Simulation summary

amorphous InGaZnO4 of low density (5.24 g/cm³), Ga atom (bonded to 4 O at 1.81 to 1.90 Å), defect-free, quenched sample 1 | LAK on r2SCAN geometries (remark: such values missed their lab check; a learned potential made the glass) | ⁷¹Ga NMR quadrupolar coupling parameter C_Q 29.0 MHz